| Crystal | Symmetry | System | Functional | Remark | Result |
|---|---|---|---|---|---|
| rock-salt TiC | Fm-3m | Cd substituting for Ti, 1 in 16 | optB86b-vdW | doubtful: it includes the strain energy of another functional's geometry | ΔE$_{sub}$ 7.50 eV |
| GaTl$_{2}$LiF$_{6}$ | P$\bar{3}$m1 | - | hybrid DFT (HSE06) | - | calculated direct gap E$_{g}$,dir 6.196 eV |
| InV$_{4}$C$_{2}$Sb | P$\bar{6}$m2 | substitutional W impurity at the vanadium site (site 2 of 2), 1/16 substitution | DFT-PBEsol | - | DOS within ~0.4 eV of E$_{F}$ 0.779 states/eV per atom |
| ordered Mg$_{0.4}$Cd$_{0.6}$S$_{0.2}$Se$_{0.8}$ (11$\bar{2}$0) | R3m | 6.3 Å slab | PET-MAD-S 1.6 (machine-learned potential) | - | surface energy γ 0.48 J/m^2 |
| Hf$_{4}$O$_{5}$ | I4/m | - | mBEEF | - | DOS within ~0.4 eV of E$_{F}$ 0.306 states/eV per atom |
| chalcopyrite AlAgSe$_{2}$ | I$\bar{4}$2d | - | DFT (r2SCAN) | - | shear modulus (VRH average) 17.70 GPa; Hill Young's modulus E$_{H}$ 48.31 GPa; elastic stiffness c11 78.90 GPa; elastic stiffness c12 51.40 GPa; elastic stiffness c13 51.96 GPa; elastic stiffness c33 69.89 GPa |
| ordered Mg$_{0.25}$Zn$_{0.75}$S$_{0.875}$Se$_{0.125}$ | Cm | neutral vacancy on the S sublattice (site 4 of 7), 32-atom host supercell, chemical potentials taken from the elemental phases | DFT (LDA) | doubtful: it includes the strain energy of another functional's geometry | formation enthalpy 4.31 eV |
| ZnV$_{4}$C$_{2}$S | P$\bar{6}$m2 | neutral vacancy on the Zn sublattice, 32 atoms per supercell | AM05 | - | DOS within ~0.4 eV of E$_{F}$ 0.677 states/eV per atom |
| K2CdAsH | P21/m | neutral H vacancy, 30-atom cell | DFT (r2SCAN) | - | calculated widest band gap in the vicinity of the Fermi level 0.553 eV; calculated energy separation between the highest filled and lowest empty states 0.553 eV |
| Ga$_{6}$FeY$_{2}$ (111) | Fm$\bar{3}$m | 19.8 Å slab | DFT-PBEsol | - | surface energy γ 1.22 J/m^2 |
| RhNbSi | Pnma | neutral antisite Nb on the Rh sublattice, 24 atoms per supercell | r2SCAN+SOC | - | DOS within ~0.4 eV of E$_{F}$ 0.476 states/eV per atom |
| Pt$_{2}$CoRh$_{6}$ | - | film with its surfaces parallel to the (100) planes, ~11 Å thick, indexed on the ordered crystal's axes | DFT-PBEsol | - | DOS within ~0.2 eV of E$_{F}$ 1.617 states/eV per atom; spin polarisation near the Fermi level -2.81 %; largest local spin magnetic moment μ$_{spin}$ 1.854 Bohr magnetons |
| Cs$_{2}$BrClF$_{2}$ | I4mm | neutral vacancy on the Br sublattice, 30 atoms per supercell | RS-DDH | doubtful | calculated widest band gap in the vicinity of the Fermi level 4.661 eV |
| PdNaKSe$_{2}$ (110) | Cmc2$_{1}$ | 7.1 Å slab | HISS | doubtful: it includes the strain energy of another functional's geometry | surface energy γ 0.79 J/m^2 |
| AlPSSe$_{3}$ | P1 | neutral vacancy on the S sublattice, 36-atom host supercell, chemical potentials taken from the elemental phases | DFT (r2SCAN) | - | formation enthalpy 1.87 eV |
| PtPd4Ni4 | I4/mmm | - | DFT (r2SCAN) | - | DOS within ~0.2 eV of E$_{F}$ 1.150 states/eV per atom; spin polarisation near the Fermi level -76.71 %; largest local spin magnetic moment μ$_{spin}$ 0.942 Bohr magnetons |